Simulation summary

Q: What does r²SCAN give for a-Ta₀.₅₉Al₀.₂₁Si₀.₁₄Ti₀.₀₆O₂.₁₉ (remark: a learned potential made the glass)?
A: The static dielectric constant is 15.2.

Task: estimate the r2SCAN+D3 result for a-Ge₀.₂₈As₀.₁₈Te₀.₅₄ (remark: a learned potential made the glass).
Answer: formation energy 0.0690 eV/atom

Task: estimate the r2SCAN with HSE06's shift result for amorphous Ge39Ta26Te35 oxide (remark: a learned potential made the glass).
Answer: calculated Tauc gap 4.25 eV and refractive index at 633 nm 1.944

Task: estimate the r2SCAN with HSE06's shift result for a-Hf₀.₆₈Ti₀.₃₂O₂ (remark: a learned potential made the glass).
Answer: calculated Tauc gap 4.28 eV and refractive index at 633 nm 2.180

Q: What does r²SCAN give for a-SiYOxNy (Si:Y = 61:39, O:N = 69:31) (remark: a learned potential made the glass)?
A: The static dielectric constant is 11.0.

Task: estimate the r2SCAN with HSE06's shift result for a-Nb₀.₂₈Hf₀.₂₂Te₀.₅O₂.₁₄ (remark: a learned potential made the glass).
Answer: calculated Tauc gap 3.68 eV and refractive index at 633 nm 2.135

Task: estimate the HSE06 result for amorphous As27Ge18Si11Se22.4Te21.6 (remark: a learned potential made the glass).
Answer: calculated gap without tail states 1.69 eV

Task: estimate the r2SCAN with HSE06's shift result for a-Zn₀.₄₉In₀.₃₉Al₀.₁₂O₁.₂₅₅ (remark: a learned potential made the glass).
Answer: refractive index at 633 nm 2.035

Task: estimate the r2SCAN+rVV10 result for amorphous As31Ge31S38 (remark: a learned potential made the glass).
Answer: density 3.844 g/cm³, Young's modulus 31.3 GPa, mean coordination 2.91, mean bond length 2.366 Å and formation energy -0.0951 eV/atom

Q: What does r2SCAN with HSE06's shift give for a-Bi₀.₁₇Ti₀.₁₃Ga₀.₀₆Te₀.₆₄O₁.₈₈₅ (remark: a learned potential made the glass)?
A: The calculated Tauc gap is 3.59 eV and the refractive index at 633 nm is 2.227.

Q: What does r2SCAN with HSE06's shift give for a-Pb₀.₄₈Te₀.₅₂O₁.₅₂ (remark: a learned potential made the glass)?
A: The calculated Tauc gap is 3.47 eV and the refractive index at 633 nm is 2.161.

Q: What does r2SCAN+rVV10 give for a-Hf₀.₄₃Si₀.₃Al₀.₂₇O₁.₈₆₅ (remark: a learned potential made the glass)?
A: The density is 5.643 g/cm³, the Young's modulus is 113 GPa, the mean coordination of the cations is 5.11, the mean bond length is 1.921 Å and the formation energy is -3.32 eV/atom.